Compound	Symmetry	Functional	Remark	net magnetization [μ_B/atom]
Ba2CdS3	Pnma	DFT (r2SCAN)	-	0.00
A-type Pr2O3	P-3m1	r2SCAN+rVV10	4f moments left out	0.00
Mo2Te3Se	P3m1	r2SCAN+rVV10	-	0.00
Ir5Sn7	P-4n2	DFT (r2SCAN)	-	0.00
RbN3	P4/mmm	r2SCANh	-	0.00
Mg2CoNb2O8	C2/c	r2SCAN+U	the magnetic order is undecided	0.23
InAs2Te	P4/mmm	r2SCAN+rVV10	-	0.00
Ta2MnFe3	P6_3/mmc	DFT (r2SCAN)	-	0.34
Sn4SbTe7	P-3m1	r2SCAN+rVV10	-	0.00
SrBi3Fe3TiO12	R3	r2SCAN+U	-	0.00
Ta2O2(Se2O5)(SeO3)2	Pc	DFT (r2SCAN)	-	0.00
Sc2CoAl4Si2	I4/mmm	DFT (r2SCAN)	-	0.00